clean Al(111), ordered monolayer of the alcohol C18H38O (R-OH → RO* + ½ H2, R = octadecyl), 4.15 molecules per nm², 2 per cell
functional: r2SCAN+rVV10 on rev-vdW-DF2 geometries
remark: this kind of calculation missed its lab check; such changes were mostly too negative; a thicker slab binds a little more weakly
ΔΦ: -0.84 eV

clean Ru(0001), ordered monolayer of the thiol C6H5F9S (R-SH → RS* + ½ H2, R = 1H,1H,2H,2H-perfluorohexyl), 2.65 molecules per nm², 1 per cell
functional: r2SCAN+rVV10 on rev-vdW-DF2 geometries
remark: this kind of calculation missed its lab check; such changes were mostly too negative
ΔΦ: -0.32 eV

bare (10-10)-oriented AlN surface, ordered monolayer of the carboxylic acid C3H6O2 (R-COOH → RCOO* + H*, R = ethyl, H* on a surface anion), 4.32 molecules per nm², 2 per cell
functional: rev-vdW-DF2
remark: this kind of calculation missed its lab check; such changes were mostly too negative
work function shift ΔΦ on coating (vacuum-level step, excluding band bending): -0.90 eV

clean W(110), ordered monolayer of the phosphonic acid C7H9O3P (R-PO(OH)2 → RPO3H* + ½ H2, R = benzyl), 4.72 molecules per nm², 2 per cell
functional: BEEF-vdW on rev-vdW-DF2 geometries
remark: this kind of calculation missed its lab check; such changes were mostly too negative
ΔΦ: -2.51 eV

β-Si3N4(0001) with surface densities of 6.0 nm⁻² for OH and 6.0 nm⁻² for NH, ordered monolayer of the aminosilane C10H12F5NSi (O-H* + R-SiMe2(NMe2) → O-SiMe2R* + HNMe2, R = pentafluorophenyl), 2 molecules per nm², 1 per cell
functional: BEEF-vdW on rev-vdW-DF2 geometries
remark: this kind of calculation missed its lab check; such changes were mostly too negative
work function shift ΔΦ on coating (vacuum-level step, excluding band bending): -0.52 eV

clean Au(111), ordered monolayer of the carboxylic acid C12H22O2 (R-COOH → RCOO* + ½ H2, R = undec-10-enyl), 5.49 molecules per nm², 2 per cell
functional: optB88-vdW on rev-vdW-DF2 geometries
remark: this kind of calculation missed its lab check; such changes were mostly too negative; noisy by about 0.05 eV; without the herringbone reconstruction
ΔΦ: -0.61 eV

bare wurtzite ZnO(10-10), ordered monolayer of the sulfonic acid C4H10O3S (R-SO3H → RSO3* + H*, R = butyl, H* on a surface anion), 2.98 molecules per nm², 1 per cell
functional: rev-vdW-DF2
remark: this kind of calculation missed its lab check; such changes were mostly too negative
work function shift ΔΦ on coating (vacuum-level step, excluding band bending): 0.27 eV

Ge(111):H (1 H per topmost Ge), ordered monolayer of the alkene C12H7F17 (Ge-H* + R-CH=CH2 → Ge-CH2CH2R*, R = 1H,1H,2H,2H-perfluorodecyl), 2.89 molecules per nm², 2 per cell
functional: r2SCAN+rVV10 on rev-vdW-DF2 geometries
remark: this kind of calculation missed its lab check; such changes were mostly too negative
work function shift ΔΦ on coating (vacuum-level step, excluding band bending): 0.60 eV

(0001) face of 4H-SiC fully covered with OH, one on each surface Si atom, ordered monolayer of the silanetriol C11H26O4Si (O-H* + R-Si(OH)3 → O-Si(OH)2R* + H2O, R = 11-hydroxyundecyl), 4.07 molecules per nm², 1 per cell
functional: BEEF-vdW on rev-vdW-DF2 geometries
remark: this kind of calculation missed its lab check; on the hexagonally stacked one of this polytype's two terraces; such changes were mostly too negative; the silanes aren't cross-linked; the uncoated slab has two close forms, which differ in work function
work function shift ΔΦ on coating (vacuum-level step, excluding band bending): 0.72 eV

clean (1-102) facet of α-phase Al2O3, ordered monolayer of the amine C4H11N (R-NH2 → RNH2*, R = butyl), 4.11 molecules per nm², 1 per cell
functional: rev-vdW-DF2
remark: this kind of calculation missed its lab check; such changes were mostly too negative
work function shift ΔΦ on coating (vacuum-level step, excluding band bending): -2.22 eV

clean Cu(100), ordered monolayer of the alkyne C8H6 (R-C≡CH → RCC* + ½ H2, R = phenyl), 5.26 molecules per nm², 2 per cell
functional: BEEF-vdW on rev-vdW-DF2 geometries
remark: this kind of calculation missed its lab check; such changes were mostly too negative
ΔΦ: -1.52 eV

clean monoclinic HfO2(001), ordered monolayer of the carboxylic acid C8H8O2 (R-COOH → RCOO* + H*, R = benzyl, H* on a surface anion), 2.53 molecules per nm², 2 per cell
functional: optB88-vdW on rev-vdW-DF2 geometries
remark: this kind of calculation missed its lab check; such changes were mostly too negative; the surface may rebuild to a lower form; includes a rearrangement of the surface
work function shift ΔΦ on coating (vacuum-level step, excluding band bending): -1.52 eV

pristine (110) surface of rutile SnO2, ordered monolayer of the sulfonic acid C18H38O3S (R-SO3H → RSO3* + H*, R = octadecyl, H* on a surface anion), 4.66 molecules per nm², 2 per cell
functional: r2SCAN+rVV10 on rev-vdW-DF2 geometries
remark: this kind of calculation missed its lab check; sensitive to the slab's thickness; such changes were mostly too negative; not every molecule is bonded to the surface
work function shift ΔΦ on coating (vacuum-level step, excluding band bending): -1.25 eV

bare Ni(111), ordered monolayer of the carboxylic acid C13H10O2 (R-COOH → RCOO* + ½ H2, R = biphenyl-4-yl), 4.81 molecules per nm², 2 per cell
functional: r2SCAN+rVV10 on rev-vdW-DF2 geometries
remark: this kind of calculation missed its lab check; such changes were mostly too negative
ΔΦ: -1.69 eV

clean hexagonal La2O3(0001), ordered monolayer of the alcohol C4H10O (R-OH → RO* + H*, R = butyl, H* on a surface anion), 3.74 molecules per nm², 2 per cell
functional: r2SCAN+rVV10 on rev-vdW-DF2 geometries
remark: this kind of calculation missed its lab check; such changes were mostly too negative; includes a rearrangement of the surface
work function shift ΔΦ on coating (vacuum-level step, excluding band bending): -1.21 eV

bare (110)-oriented RuAl surface, ordered monolayer of the phosphonic acid C6H2F5O3P (R-PO(OH)2 → RPO3H* + ½ H2, R = pentafluorophenyl), 3.19 molecules per nm², 2 per cell
functional: rev-vdW-DF2
remark: this kind of calculation missed its lab check; r2SCAN+rVV10's magnetism here may be an artefact; such changes were mostly too negative
ΔΦ: -0.33 eV

clean Pt(111), ordered monolayer of the phosphonic acid C6H7O3P (R-PO(OH)2 → RPO3* + H2, R = phenyl), 3.75 molecules per nm², 1 per cell
functional: optB88-vdW on rev-vdW-DF2 geometries
remark: this kind of calculation missed its lab check; such changes were mostly too negative; noisy by about 0.05 eV
ΔΦ: -1.66 eV

clean Rh(111), ordered monolayer of the carboxylic acid C12H24O2 (R-COOH → RCOO* + ½ H2, R = undecyl), 4.02 molecules per nm², 1 per cell
functional: optB88-vdW on rev-vdW-DF2 geometries
remark: this kind of calculation missed its lab check; such changes were mostly too negative; noisy by about 0.05 eV
ΔΦ: -1.43 eV

bare RuO2(110), ordered monolayer of C6H6O (R-OH → RO* + H*, R = phenyl, H* on a surface anion), 3.4 molecules per nm², 2 per cell
functional: r2SCAN+rVV10 on rev-vdW-DF2 geometries
remark: this kind of calculation missed its lab check; r2SCAN+rVV10's magnetism here may be an artefact; such changes were mostly too negative; without spin, though the layer may be magnetic
ΔΦ: -0.78 eV

bare (10-10)-oriented GaN surface, ordered monolayer of the alcohol C4H10O (R-OH → RO* + H*, R = butyl, H* on a surface anion), 3.04 molecules per nm², 1 per cell
functional: rev-vdW-DF2
remark: this kind of calculation missed its lab check; such changes were mostly too negative
work function shift ΔΦ on coating (vacuum-level step, excluding band bending): -0.36 eV

bare tetragonal SrTiO3(001), SrO-ended, ordered monolayer of the phosphonic acid C6H7O3P (R-PO(OH)2 → RPO3H* + H*, R = phenyl, H* on a surface anion), 3.3 molecules per nm², 1 per cell
functional: rev-vdW-DF2
remark: this kind of calculation missed its lab check; such changes were mostly too negative; protons moved, so the layer isn't quite the equation's product
work function shift ΔΦ on coating (vacuum-level step, excluding band bending): 2.40 eV

bare (100)-oriented ZrN surface, ordered monolayer of the amine C8H19N (R-NH2 → RNH2*, R = octyl), 3.82 molecules per nm², 2 per cell
functional: rev-vdW-DF2
remark: this kind of calculation missed its lab check; such changes were mostly too negative; its size may be too small, as electrons can leak through the layer
ΔΦ: -1.14 eV

bare (100)-oriented TiC surface, ordered monolayer of the thiol C10H5F17S (R-SH → RS* + ½ H2, R = 1H,1H,2H,2H-perfluorodecyl), 3.06 molecules per nm², 2 per cell
functional: r2SCAN+rVV10 on rev-vdW-DF2 geometries
remark: this kind of calculation missed its lab check; such changes were mostly too negative
ΔΦ: -0.20 eV

bare θ-TaN(0001), ending in Ta, ordered monolayer of the phosphonic acid C10H6F17O3P (R-PO(OH)2 → RPO3H* + ½ H2, R = 1H,1H,2H,2H-perfluorodecyl), 3.84 molecules per nm², 2 per cell
functional: r2SCAN+rVV10 on rev-vdW-DF2 geometries
remark: this kind of calculation missed its lab check; such changes were mostly too negative; a head's P has sunk onto the metal, so it's no plain phosphonate; a packing that reacted further is lower, so the layer may not last; a proton has passed between the heads, so the equation gives their average form
ΔΦ: -0.32 eV

bare Ta(110), ordered monolayer of the alkyne C8H6 (R-C≡CH → RCC* + ½ H2, R = phenyl), 5.21 molecules per nm², 2 per cell
functional: BEEF-vdW on rev-vdW-DF2 geometries
remark: this kind of calculation missed its lab check; such changes were mostly too negative
ΔΦ: -0.74 eV

pristine (110) surface of rutile GeO2, ordered monolayer of the alcohol C10H5F17O (R-OH → RO* + H*, R = 1H,1H,2H,2H-perfluorodecyl, H* on a surface anion), 3.74 molecules per nm², 2 per cell
functional: BEEF-vdW on rev-vdW-DF2 geometries
remark: this kind of calculation missed its lab check; sensitive to the slab's thickness; such changes were mostly too negative; protons moved, so the layer isn't quite the equation's product
work function shift ΔΦ on coating (vacuum-level step, excluding band bending): -0.73 eV

bare (100)-oriented MgO surface, ordered monolayer of the thiol C4H10S (R-SH → RS* + H*, R = butyl, H* on a surface anion), 3.25 molecules per nm², 2 per cell
functional: BEEF-vdW on rev-vdW-DF2 geometries
remark: this kind of calculation missed its lab check; such changes were mostly too negative; protons moved, so the layer isn't quite the equation's product
work function shift ΔΦ on coating (vacuum-level step, excluding band bending): 0.61 eV

bare β-Ga2O3(010), ordered monolayer of the sulfonic acid C10H5F17O3S (R-SO3H → RSO3* + H*, R = 1H,1H,2H,2H-perfluorodecyl, H* on a surface anion), 1.46 molecules per nm², 1 per cell
functional: BEEF-vdW on rev-vdW-DF2 geometries
remark: this kind of calculation missed its lab check; such changes were mostly too negative
work function shift ΔΦ on coating (vacuum-level step, excluding band bending): -0.17 eV

H-covered diamond(111) with one H per top C site, ordered monolayer of the alkyne C14H26 (C-H* + R-C≡CH → C-CH=CHR*, R = dodecyl), 5.21 molecules per nm², 2 per cell
functional: optB88-vdW on rev-vdW-DF2 geometries
remark: this kind of calculation missed its lab check; such changes were mostly too negative
work function shift ΔΦ on coating (vacuum-level step, excluding band bending): -0.39 eV

clean Mo(110), ordered monolayer of the sulfonic acid C10H5F17O3S (R-SO3H → RSO3* + ½ H2, R = 1H,1H,2H,2H-perfluorodecyl), 2.38 molecules per nm², 1 per cell
functional: optB88-vdW on rev-vdW-DF2 geometries
remark: this kind of calculation missed its lab check; such changes were mostly too negative; noisy by about 0.05 eV
ΔΦ: -1.36 eV

bare tetragonal W2N(001), of the β-Mo2N type, ordered monolayer of the amine C6H7N (R-NH2 → RNH2*, R = phenyl), 3.64 molecules per nm², 2 per cell
functional: optB88-vdW on rev-vdW-DF2 geometries
remark: this kind of calculation missed its lab check; such changes were mostly too negative; noisy by about 0.05 eV; a ring has leant over, and binds through its carbons
ΔΦ: -1.95 eV

clean Ir(111), ordered monolayer of the carboxylic acid C12H25NO2 (R-COOH → RCOO* + ½ H2, R = 11-aminoundecyl), 3.93 molecules per nm², 1 per cell
functional: rev-vdW-DF2
remark: this kind of calculation missed its lab check; such changes were mostly too negative
ΔΦ: -2.86 eV